DFT results

(100)-oriented Nb1 O4 Ti1 surface (I-4m2, tetragonal), 7.8 Å thin film; DFT (PBEsol) (remark: doubtful: it includes the strain energy of another functional's geometry); surface energy per unit area 0.67 J/m²